DFT results

We ran DD-RSH-CAM on Ti$_2$Sc$_2$O$_7$ [C2/m] and found that its theoretical band-gap energy is 7.06 eV.
When ZnHPO4·H2O [P-1] is calculated with HSE06, the theoretical band-gap energy is 6.42 eV.
When RbMoSbO6 [Imma] is calculated with DD-RSH-CAM with spin-orbit coupling, the theoretical band-gap energy is 4.55 eV.
We ran HSE06 on K$_2$AsTe$_3$ [P2$_1$/c] and found that its theoretical band-gap energy is 1.45 eV.
When ordered Mg$_{0.5}$Zn$_{0.5}$S [P$\bar{4}$m2] is calculated with DD-RSH-CAM with spin-orbit coupling, the theoretical band-gap energy is 4.69 eV.
When CuBTeSe [Cc] is calculated with DD-r2SCANH with spin-orbit coupling, the theoretical band-gap energy is 1.88 eV.
We ran HSE06 on ordered Mg$_{0.5}$Hg$_{0.5}$Te [I$\bar{4}$2d] and found that its theoretical band-gap energy is 1.56 eV.
When Y$_2$BaO$_4$ [Pnma] is calculated with HSE06, the theoretical band-gap energy is 4.84 eV.
When CaSrGe [Pnma] is calculated with HSEsol, the theoretical band-gap energy is 0.82 eV.
When AlZn$_2$LiSe$_4$ [I$\bar{4}$2m] is calculated with HSE06, the theoretical band-gap energy is 3.06 eV.
We ran r2SCANh on Nb$_2$LiO$_5$ [P1] and found that its theoretical band-gap energy is 1.14 eV.
We ran HSE06 on Zn$_2$BaO$_3$ [Cmc2$_1$] and found that its theoretical band-gap energy is 3.54 eV.
We ran G0W0 with spin-orbit coupling on ZrPbO$_4$ [I4$_1$/a] and found that its theoretical band-gap energy is 3.12 eV.
We ran r2SCAN+rVV10 on Ge$_2$Te$_3$ [P$\bar{1}$] and found that its theoretical band-gap energy is 0.79 eV.
We ran HSE06 on Bi$_4$As$_2$S$_3$ [P$\bar{3}$m1] and found that its theoretical band-gap energy is 0.91 eV.
When BaIn2P2 [P21/m] is calculated with G0W0 with spin-orbit coupling, the theoretical band-gap energy is 1.02 eV.
When RaTa2O6 [Cmcm] is calculated with r²SCAN, the theoretical band-gap energy is 3.45 eV.
We ran rev-vdW-DF2 on Cu$_4$BaAs$_2$ [R$\bar{3}$m] and found that its theoretical band-gap energy is 0.00 eV.
We ran DD-r2SCANH with spin-orbit coupling on HfSi$_2$O$_6$ [C2/c] and found that its theoretical band-gap energy is 9.51 eV.
When Pt$_3$SmH$_3$ [P6$_3$/mmc] is calculated with HSE06+D3 (remark: 4f levels left out), the theoretical band-gap energy is 0.00 eV.
We ran HSE06 on GaInSeS$_2$ [Cmc2$_1$] and found that its theoretical band-gap energy is 2.37 eV.
We ran r²SCAN on MgPtF6 [R-3] and found that its theoretical band-gap energy is 3.03 eV.
When Li$_2$SiSe$_3$ [Cmc2$_1$] is calculated with HSE06, the theoretical band-gap energy is 3.28 eV.
When ZrGe$_2$O$_6$ [P$\bar{3}$1m] is calculated with HSE06, the theoretical band-gap energy is 5.37 eV.